Computed values

β-ZrF4(-111), reaction Zr* + F* + Hhfac(g) → Zr(hfac)* + HF(g) at a top Zr atom (originally bonded to 6 F), 1.80 nm² cell; r²SCAN+rVV10 (remark: not checked against measurements); energy change on ligand uptake: -0.15 eV
low-density amorphous InGaZnO4 (4.75 g/cm³), O atom (bonded to 2 In and 1 Ga at 1.87 to 2.15 Å), defect-free quenched configuration #8; LAK on r²SCAN geometries (remark: such values missed their lab check; a learned potential made the glass); oxygen-17 quadrupolar coupling C_Q: 4.55 MHz